r²SCAN ΔSCF on HSE06 geometries gives a Zr atom (bonded to 6 O at 2.08 to 2.22 Å and 1 H at 2.15 Å; bonded to the added H; 4.8 Å into the amorphous ZrO2 from the interface) at interstitial H (charge -1; 4.0 Å into the amorphous ZrO2 from the interface) in a stack of non-crystalline ZrO$_{2}$ layer over a non-crystalline Al$_{2}$O$_{3}$ underlayer (remark: atoms' shifts narrowly missed their lab check; one small model of the interface; includes a wider rearrangement of the stack) a Zr 3d core-level shift (CLS) referenced to the same atom in the defect-free cell of -0.21 eV.
r²SCAN ΔSCF on HSE06 geometries gives a Zr atom (bonded to 6 O at 1.99 to 2.47 Å; 2.3 Å from the defect's centre; 1.5 Å into the orthorhombic Hf0.5Zr0.5O2 from the interface) at an O vacancy (charge +2; 0.4 Å into the orthorhombic Hf0.5Zr0.5O2 from the interface) in a stack of orthorhombic Hf$_{0.5}$Zr$_{0.5}$O$_{2}$(100) slab supported on non-crystalline SiO$_{2}$ (remark: atoms' shifts narrowly missed their lab check; one small model of the interface; the alloy is an ordered stand-in) a Zr 3d core-level shift (CLS) referenced to the same atom in the defect-free cell of 0.55 eV.
PBEsol ΔSCF on HSE06 geometries gives a Zr atom (bonded to 7 O at 2.01 to 2.60 Å; 3.0 Å from the defect's centre; 0.8 Å into the amorphous ZrO2 from the interface) at an O vacancy (charge 0; 2.8 Å into the amorphous ZrO2 from the interface) in a stack of non-crystalline ZrO$_{2}$ layer over a non-crystalline SiO$_{2}$ underlayer (remark: atoms' shifts narrowly missed their lab check; one small model of the interface; includes a wider rearrangement of the stack; atoms move off their sites) a Zr 3d core-electron binding energy shift (ΔCEBE), zeroed at the interior average of the amorphous ZrO$_{2}$ film without the defect of -1.43 eV, a ΔE$_{init}$(Zr 3d) relative to the mean binding energy inside defect-free a-ZrO$_{2}$ of -0.69 eV and a final-state relaxation component of the zirconium 3d photoemission shift from the average line inside the amorphous ZrO$_{2}$ before the defect is introduced of -0.74 eV.